First-principles data

Crystal, Space group, Functional, Remark, Magnetization M [Bohr magnetons per atom]
monoclinic Ga4Yb, C2/m, DFT-r2SCAN, -, 0.00
Rh2TiAl, Fm-3m, DFT-PBEsol, -, 0.00
cubic AuCaLi, F-43m, DFT-r2SCAN, -, 0.00
Na5MgGeSb, P-6m2, r²SCAN+rVV10, -, 0.00
cerium brannerite (CeO6Ti2), -, r²SCAN+U, -, 0.00
cubic Ba3BrInS4, P-43m, DFT-r2SCAN, -, 0.00
Rb3(BF4)F2, P-421m, DFT-r2SCAN, -, 0.00
SrMn2O4, Ama2, r²SCAN+rVV10, -, 0.00
tetragonal Cu4O3, I41/amd, r²SCAN+rVV10, -, 0.00
Ca4NiO5, R-3m, DFT-r2SCAN, the magnetic order is undecided, 0.20
cubic CsF3Rb3, Pm-3m, DFT-r2SCAN, -, 0.12
RbLuHf2O6, P21/m, r²SCAN+rVV10, -, 0.00